Computed values

| Crystal | Symmetry | Case | Theory | Remark | net reaction energy per atom removed [eV] |
|---|---|---|---|---|---|
| bare bixbyite Y2O3(111) | - | reaction Y* + 3 CH3SH(g) → Y vacancy holding 3 H + Y(SCH3)3(g) at a top Y atom (originally bonded to 5 O), 1.94 nm² cell | ωB97M-V//r2SCAN+rVV10 | r2SCAN+rVV10 missed its lab check on which materials etch | 2.67 |
| ZrO2 (bulk) | P21/c | etch reaction ZrO2(s) + 4 CH3COOH(g) → Zr(CH3COO)4(g) + 2 H2O(g) | ωB97M-V//r2SCAN+rVV10 | only r2SCAN+rVV10 has a lab check's verdict | 0.37 |
| HfF4(100) facet | - | reaction Hf* + 4 F* + 4 CF3COOH(g) → Hf vacancy + Hf(CF3COO)4(g) + 4 HF(g) at a top Hf atom (originally bonded to 6 F), periodic surface cell, 1.52 nm² in area | HSE06-D3(BJ)//r2SCAN+rVV10 | r2SCAN+rVV10 missed its lab check on which materials etch | 3.98 |
| Ga2O3 (bulk) | C2/m | etch reaction 1/2 Ga2O3(s) + 3 HCl(g) + DME(g) → GaCl3(DME)(g) + 1.5 H2O(g) (DME = 1,2-dimethoxyethane) | ωB97M-V//r2SCAN+rVV10 | only r2SCAN+rVV10 has a lab check's verdict | -1.09 |
| amorphous ZrF4 (a-ZrF4) | - | reaction Zr* + 4 F* + 2 CO(g) → Zr vacancy + ZrF4(CO)2(g) at a top Zr atom (originally bonded to 6 F), periodic surface cell, 1.39 nm² in area | HSE06-D3(BJ)//r2SCAN+rVV10 | not checked against measurements; one site of one small amorphous model | 2.21 |
| fluorinated anatase TiO2(101) (10.3 F nm⁻²) | - | reaction Ti* + 4 F* + HNMe2(g) → Ti vacancy + TiF3(NMe2)(g) + HF(g) at a top Ti atom (originally bonded to 4 O and 2 F), periodic surface cell, 1.16 nm² in area | HSE06-D3(BJ)//r2SCAN+rVV10 | r2SCAN+rVV10 missed its lab check on which materials etch | 4.37 |
| MgF2(110) facet | - | reaction Mg* + 2 F* + PEt3(g) → Mg vacancy + MgF2(PEt3)(g) at a top Mg atom (originally bonded to 5 F), periodic surface cell, 1.58 nm² in area | rev-vdW-DF2//r2SCAN+rVV10 | not checked against measurements | 4.32 |
| HfF4 (bulk) | C2/c | etch reaction HfF4(s) + NH3(g) → HfF3(NH2)(g) + HF(g) | HSE06-D3(BJ)//r2SCAN+rVV10 | only r2SCAN+rVV10 has a lab check's verdict | 3.49 |